DFT results

Task: estimate the r2SCAN meta-GGA result for Ba5In4Sr4 (space group #8).
Answer: normalized volume derivative of the magnetic moment, (V/M)(dM/dV) 2.20 and bulk modulus −V(∂P/∂V) 18.5 GPa

Task: estimate the r2SCAN meta-GGA result for AuMn2N (space group #11).
Answer: normalized volume derivative of the magnetic moment, (V/M)(dM/dV) 0.53 and bulk modulus −V(∂P/∂V) 127 GPa

Q: What does r2SCAN meta-GGA give for EuMgSi (space group #62)?
A: The normalized volume derivative of the magnetic moment, (V/M)(dM/dV) is -0.01 and the bulk modulus −V(∂P/∂V) is 49.5 GPa.

Task: estimate the r2SCAN meta-GGA result for CrPd6Sn (space group P4/mmm).
Answer: normalized volume derivative of the magnetic moment, (V/M)(dM/dV) 0.65 and bulk modulus −V(∂P/∂V) 166 GPa

Task: estimate the r2SCAN meta-GGA result for Dy2Mn12P7 (space group #174) (remark: 4f moments left out).
Answer: normalized volume derivative of the magnetic moment, (V/M)(dM/dV) 1.29 and bulk modulus −V(∂P/∂V) 89.0 GPa

Task: estimate the r2SCAN meta-GGA result for Ce3Pd4Si4 (space group #71).
Answer: normalized volume derivative of the magnetic moment, (V/M)(dM/dV) 1.31 and bulk modulus −V(∂P/∂V) 99.8 GPa

Task: estimate the r2SCAN meta-GGA result for As2Mn2Yb (space group #164).
Answer: normalized volume derivative of the magnetic moment, (V/M)(dM/dV) 0.34 and bulk modulus −V(∂P/∂V) 61.5 GPa

Q: What does r2SCAN meta-GGA give for Al2FeHf2Ir2Mn (space group #115)?
A: The normalized volume derivative of the magnetic moment, (V/M)(dM/dV) is 2.04 and the bulk modulus −V(∂P/∂V) is 157 GPa.